Computed values

monoclinic HfO$_2$, interstitial ruthenium (Ru$_{i}$), charge +2, spin 1, about Ci symmetry, nucleus: Ru with 4 O at 2.00 Å and 2 Hf at 2.56 to 2.57 Å, part of the defect and with the most spin / HSE06 (remark: transition-metal guests' couplings missed their lab check; the ground state is unsure; the orbital term is left out, and may be large) / A$_{iso}$(¹⁰¹Ru): -40.4 MHz / ¹⁰¹Ru anisotropic hyperfine constant b (A∥ = a + 2b): 16.7 MHz